In the lab, HfO2 (phase not stated) shows a formation enthalpy of -273.6 kcal/mol (298.15 K, combustion calorimetry). At the PBEsol level, ferroelectric orthorhombic HfO₂ shows a formation energy of -3.55 eV/atom. According to PBEsol, InAl₂BN₄ [P-42m] (under uniaxial strain of +1.2% in the [001] direction) has a lowest optical phonon at the zone centre (negative if imaginary) of 204.9 cm⁻¹, a mean lattice thermal conductivity at 300 K of 47.27 W/(m K), a lattice thermal conductivity across the c axis at 300 K of 49.54 W/(m K), a lattice thermal conductivity along the c axis at 300 K of 42.73 W/(m K) and a mean lattice thermal conductivity at 300 K with a single isotope of each element of 47.67 W/(m K).